La₃Pt₄ (R3̄, no. 148)
functional: r²SCAN
percent expansion of the a axis for 1% volume expansion: 0.38
percent change in lattice parameter c per 1% change in volume: 0.23

LaMnSbO₆ (P312, no. 149)
functional: r²SCAN+U
percent expansion of the a axis for 1% volume expansion: 0.24
percent change in lattice parameter c per 1% change in volume: 0.52